MACE-MPA-0 (machine-learned potential) gives Ba₃V₂O₆ (No. 139) a lowest optical phonon at the zone centre (negative if imaginary) of 59.62 cm⁻¹.
r2SCAN meta-GGA predicts that MnFe₆ (No. 12) (remark: not the ground state; doubtful: it relaxed to a cell whose proportions differ from the given one's by over 8%) has a lowest optical phonon at the zone centre (negative if imaginary) of -40.03 cm⁻¹.
DFT (PBEsol) predicts that Ti₃SiC (No. 63) has a lowest optical phonon at the zone centre (negative if imaginary) of 173.2 cm⁻¹.
MEAM (force field) gives Fe₂CoNi₉ (No. 123) a lowest optical phonon at the zone centre (negative if imaginary) of 105.0 cm⁻¹.
PET-OMat-S (machine-learned potential) gives ordered Mg₀.₅Hg₀.₅S₀.₇₅Se₀.₂₅ (No. 166) a lowest optical phonon at the zone centre (negative if imaginary) of -71.30 cm⁻¹.
MACE-MPA-0 (machine-learned potential) predicts that Cd₂Zn₅S₇ (No. 160) has a lowest optical phonon at the zone centre (negative if imaginary) of 27.61 cm⁻¹.
r2SCAN meta-GGA gives double perovskite Ba₂UZnO₆ ((001)-plane biaxial strain: +4.5%) a lowest optical phonon at the zone centre (negative if imaginary) of -76.14 cm⁻¹, a mean electronic relative permittivity of 4.405 and a long-wavelength refractive index (mean over directions) of 2.099.
DFT (PBEsol) gives InAsS₂ (No. 166) a lowest optical phonon at the zone centre (negative if imaginary) of -122.6 cm⁻¹.
HSE06 hybrid DFT gives NiAs-type TiSe a lowest optical phonon at the zone centre (negative if imaginary) of 177.4 cm⁻¹.
PET-OMat-S (machine-learned potential) predicts that ordered CoMoSi₁.₅Ge₀.₅ (No. 99) has a lowest optical phonon at the zone centre (negative if imaginary) of 60.39 cm⁻¹.
PET-OMAD-S+D3(BJ) (machine-learned potential) predicts that C₄H₁₀N₂S₄ (No. 14) has a lowest optical phonon at the zone centre (negative if imaginary) of 55.52 cm⁻¹.
MACE-MPA-0 (machine-learned potential) predicts that LaMgPO (R-3m) has a lowest optical phonon at the zone centre (negative if imaginary) of 79.18 cm⁻¹.
r2SCAN+rVV10 predicts that Fe₃SiTe₂ (No. 194) has a lowest optical phonon at the zone centre (negative if imaginary) of 18.47 cm⁻¹.
SevenNet-0 (machine-learned potential) gives Hf₃Ta₂Co₂ (No. 12) a lowest optical phonon at the zone centre (negative if imaginary) of 41.29 cm⁻¹.
PET-MAD-S 1.6+D3(BJ) (machine-learned potential) predicts that In₅C₃N (No. 186) has a lowest optical phonon at the zone centre (negative if imaginary) of 33.04 cm⁻¹.
MACE-MPA-0 (machine-learned potential) predicts that CoNi₃Cu₄ (No. 99) has a lowest optical phonon at the zone centre (negative if imaginary) of 128.9 cm⁻¹.
rVV10 predicts that C4Cl3CoO4Pb (R3) (on the lattice of C4Cl3CoO4Sn) has a lowest optical phonon at the zone centre (negative if imaginary) of 48.35 cm⁻¹.
MACE-MPA-0 (machine-learned potential) gives Ge₃Si₈C (No. 156) a lowest optical phonon at the zone centre (negative if imaginary) of 52.56 cm⁻¹.
DFT (PBEsol) predicts that LaZrN₂ (No. 166) has a lowest optical phonon at the zone centre (negative if imaginary) of 125.2 cm⁻¹.
DFT (PBEsol) gives Li₃NbO₄ (No. 13) a lowest optical phonon at the zone centre (negative if imaginary) of 111.6 cm⁻¹.
PET-OMat-S (machine-learned potential) predicts that Al₄AsP₃S₈Se₈ (No. 5) has a lowest optical phonon at the zone centre (negative if imaginary) of 44.06 cm⁻¹.
DFT (PBEsol) gives ordered Cd₀.₂₅Hg₀.₇₅S₀.₅Te₀.₅ (No. 160) a lowest optical phonon at the zone centre (negative if imaginary) of 17.92 cm⁻¹.
PET-OMat-S (machine-learned potential) predicts that TiMoNi₂Al₄ (No. 25) has a lowest optical phonon at the zone centre (negative if imaginary) of 61.15 cm⁻¹.
MACE-MPA-0 (machine-learned potential) gives Ba₄PtTeI₂ (No. 10) a lowest optical phonon at the zone centre (negative if imaginary) of 34.47 cm⁻¹.
r2SCAN meta-GGA gives La₃Ga (No. 123) a lowest optical phonon at the zone centre (negative if imaginary) of 49.75 cm⁻¹.
MACE-MPA-0 (machine-learned potential) gives MoFe₃ (No. 63) a lowest optical phonon at the zone centre (negative if imaginary) of 119.2 cm⁻¹.
rVV10 predicts that K₂Sc₂Bi₂S (No. 139) has a lowest optical phonon at the zone centre (negative if imaginary) of 54.88 cm⁻¹.
DFT (PBEsol) gives IrCuC4 (Cmmm) a lowest optical phonon at the zone centre (negative if imaginary) of 98.40 cm⁻¹.
DFT (PBEsol) gives PbIn₂O₄ (No. 227) a lowest optical phonon at the zone centre (negative if imaginary) of 85.18 cm⁻¹.
MACE-MPA-0 (machine-learned potential) predicts that MoNi₉Sb₂ (No. 123) has a lowest optical phonon at the zone centre (negative if imaginary) of 71.69 cm⁻¹.
EAM (force field) predicts that Ag₂CuAl₄ (No. 160) (remark: doubtful: it relaxed to a cell whose proportions differ from the given one's by over 8%) has a lowest optical phonon at the zone centre (negative if imaginary) of 38.89 cm⁻¹.
MACE-MPA-0 (machine-learned potential) gives CoIr₂Pd₂ (No. 139) a lowest optical phonon at the zone centre (negative if imaginary) of 82.96 cm⁻¹.